Simulation summary

transition-state theory on r²SCAN+rVV10 run on amorphous CaMgSi2O6, one triplet O2 molecule, at one cell's bottleneck, in a ring of 2 Ca, 1 Mg, 4 Si and 7 O atoms, centred 2.2 Å from the nearest atom of the undisturbed glass, closest contact O to O 2.40 Å (remark: not checked against measurements; a learned potential made the glass; bonds of the glass change; the search can miss sites where the gas takes an electron or reacts; uncertain by an order of magnitude or more; a real film may be far more permeable) finished: log10 of that cell's dilute-gas permeability in mol/(m s Pa) at 25 °C = -37.3, log10 of that cell's dilute-gas permeability in mol/(m s Pa) at 200 °C = -29.2, log10 of that cell's dilute-gas permeability in mol/(m s Pa) at 400 °C = -25.1, log10 of that cell's dilute-gas permeability in mol/(m s Pa) at 900 °C = -20.8